Simulation summary

We ran r2SCAN on interstitial Li at the C core of the 90° Shockley partial in SiC (F-43m) (Burgers vector 1/6⟨112⟩, line along ⟨110⟩, glide plane (111), core structure: glide set, with the double-period reconstruction, one defect per 12.3 Å of line) and found that its shortest interatomic distance from Li in the bulk crystal (charge state +1) is 1.89 Å and its q_Löwdin(Li), bulk, defect charge +1 is 0.78 e.